NH₂* on Br-precovered Mo(110), 6.2 Br nm⁻², in-plane cell area 1.12 nm² by RPBE//rev-vdW-DF2 (remark: the same calculation in rev-vdW-DF2 missed its lab check on clean surfaces) → formation energy relative to NH₃(g) and H₂(g) -0.49 eV, adsorption energy relative to that on the clean surface (positive = destabilized) 0.25 eV
the gas-phase reaction GaMe2(OEt) → GaMe(OEt) + Me by ωB97M(2)//PBE0-D3(BJ) (remark: not checked against measurements) → bond dissociation enthalpy at 298 K 317.8 kJ/mol